Simulation summary

With DFT (r2SCAN), we obtain for the Mn-Ti complex formed by replacing two Al atoms with one Mn and one Ti in Al (space group Fm-3m) (108-site supercell, 3.92 Å apart, on lattice sites 3.99 Å apart, sharing 4 host neighbours) a d_min(Ti-Al) of 2.80 angstrom and a displacement of Ti from the ideal lattice site of 0.03 angstrom.